DFT results

When N migration by the vacancy mechanism in CuAu-I ordered InGaAs2 (space group P-4m2) (an ordered alloy, path: the lowest for long-range travel along one line, on As's site, paired with a vacancy of As, charge +1) is calculated with DFT (PBEsol) (remark: not checked against measurements), the migration energy barrier is 2.24 eV. When the Si adatom on Mo/Si-terminated A15 Mo3Si(100) (unreconstructed surface, lowest-energy termination) is calculated with DFT (PBEsol) (remark: the same calculation in r2SCAN missed its lab check on pure metals' adatoms), the energy barrier to surface migration in the faster of two mutually perpendicular directions is 0.69 eV, the activation energy of diffusion, formation plus migration (along the faster of two perpendicular surface axes, stoichiometric crystal at 300 °C) is 1.44 eV, the diffusion barrier along the slower of two orthogonal surface directions is 0.69 eV and the activation energy of diffusion, formation plus migration (along the slower of two perpendicular surface axes, stoichiometric crystal at 300 °C) is 1.44 eV. We ran DFT (PBEsol) on interstitial boron diffusion in cubic diamond (carbon) (path: the lowest for long-range travel, charge -1) and found that its migration energy barrier is 3.55 eV. When a ruthenium adatom on the (101̄2) face of hcp ruthenium (in a larger cell of 128 sites, ideal cut, lowest-energy termination) is calculated with DFT (PBEsol) (remark: the same calculation in r2SCAN missed its lab check), the migration barrier along [010] is 1.04 eV and the migration energy barrier transverse to [010] is 1.97 eV. We ran PBEsol on r2SCAN geometries on interstitial molybdenum diffusion in NbC (niobium monocarbide) (space group Fm3̄m, #225) (remark: not checked against measurements; the ideal crystal is unstable in this method) and found that its migration energy for three-dimensional diffusion is 0.27 eV and its solution energy at the highest saddle point, relative to bulk Mo is 9.86 eV. When diffusion of molybdenum-site aluminum via molybdenum vacancies in body-centered cubic molybdenum (path: the lowest for long-range travel) is calculated with RPBE, the migration energy barrier is 1.37 eV. We ran RPBE on the Al vacancy on Al/Pt-terminated fluorite PtAl2(110) (ideal cut) (remark: the same calculation in r2SCAN missed its lab check on pure metals' adatoms; this ideal face wouldn't be stable in equilibrium) and found that its migration barrier along [1̄10] is 0.76 eV, its diffusion activation energy Q = E_f + Em along [1̄10], stoichiometric crystal at 300 °C is 1.58 eV, its migration energy barrier transverse to [1̄10] is 0.69 eV and its sum of formation and migration energies for diffusion across [1̄10], stoichiometric composition at 300 °C is 1.51 eV. We ran hybrid DFT (HSE06) on diffusion of the O vacancy along the (10-14) twin boundary in corundum Al2O3 (q = +2) (remark: not checked against measurements; no finite-size charge correction; the two grains differ in potential) and found that its migration barrier along [1̄21̄0] is 1.01 eV, its migration barrier along [2̄021] is 0.87 eV and its migration barrier along the easiest direction, referenced to bulk is -0.99 eV. We ran DFT (r2SCAN) on interstitial nickel diffusion in monoclinic zirconium dioxide (path: the lowest for long-range travel within one plane, charge 0) (remark: not checked against measurements) and found that its migration energy barrier is 1.70 eV, its activation volume for migration (positive when the barrier increases with pressure) is 7.7 Å3, its rate of change of the diffusion barrier with equibiaxial tensile strain in the (001) plane is -95 meV/% and its dE_m/dε (uniaxial stress ∥ [100], tensile ε > 0) is -66 meV/%. When interstitial copper diffusion in Ti₃SiC₂ (titanium silicocarbide) (space group P6₃/mmc, #194) is calculated with RPBE on r2SCAN geometries (remark: not checked against measurements), the in-plane migration barrier, (001) plane is 0.35 eV, the Em (3D), upper bound is 6.42 eV and the solution energy at the highest saddle point, relative to bulk Cu is 1.13 eV. We ran RPBE+D4 on diffusion of the Sc self-interstitial in bulk Al3Sc (remark: the same calculation in r2SCAN missed its lab check; the defect's lowest form includes an antisite, and might come apart; a path might leave an antisite behind) and found that its activation energy for migration is 0.80 eV. When interstitial gold diffusion in 4H-silicon carbide (path: the lowest for long-range travel within one plane, charge -1) is calculated with hybrid DFT (HSE06) (remark: not checked against measurements), the migration energy barrier is 1.73 eV.